Simulation summary

We ran r2SCAN+rVV10 on interstitial F at the coincidence interface of Al3Sc(111) with two sheets of graphene (0.87 nm² per solute atom, 3:16 coincidence of surface unit cells, 30° in-plane rotation, strain in graphene of 1.8% and 1.8%) (remark: the same calculation in r2SCAN missed its lab check; an idealized interface, with no sites tried inside the graphene) and found that its Rice-Wang change in the work of separation per solute atom (negative if embrittling) (solute on the Al3Sc fracture surface) is -0.10 eV and its change in the work of separation per area (solute on the Al3Sc fracture surface) is -0.02 J/m².
We ran DFT (PBEsol) on polar orthorhombic Hf$_{0.5}$Zr$_{0.5}$O$_2$ (space group 29) with cation-site Mg at 3.12% and compensating O vacancies on 1.56% of the O sublattice ((111) film, +1% biaxial strain, Zr$_{16}$Hf$_{15}$MgO$_{63}$ SQS cell, single domain, axis 1 = long axis, axis 3 ∥ P (fluorite reference)) (remark: not checked against measurements) and found that its piezoelectric constant e33 is -1.19 C/m², its piezoelectric constant e31 is -1.67 C/m², its piezoelectric constant e32 is -1.55 C/m², its piezoelectric constant e15 is -0.27 C/m² and its piezoelectric constant e24 is 0.72 C/m².
We ran scalar-relativistic r2SCAN on a two-atom system of uncharged Mo and Sn in free space (lowest state found, head-on (180° c.m. scattering), c.m. energies) (remark: not checked against measurements) and found that its distance of closest approach (at 1 eV) is 2.061 Å, its distance of closest approach (at 3 eV) is 1.947 Å, its distance of closest approach (at 10 eV) is 1.747 Å, its distance of closest approach (at 30 eV) is 1.513 Å, its distance of closest approach (at 100 eV) is 1.213 Å and its distance of closest approach (at 300 eV) is 0.946 Å.
When the molecular O$_2$ interstitial defect in low-density a-InGaZnO$_4$ (5.24 g/cc) (void-adjacent site where it sits as triplet O$_2$ in charge state 0, neither O bonded to a metal, E$_F$ at the CBM, relative to O$_2$ gas) is calculated with HSE06 (relaxed in HSE06) (remark: a learned potential made the glass; not checked against measurements, and a related check on crystals missed; without dispersion; one site in one model), the formation energy (charge 0) is 0.17 eV, the formation energy (charge -1) is -0.29 eV and the formation energy (charge -2) is -0.61 eV.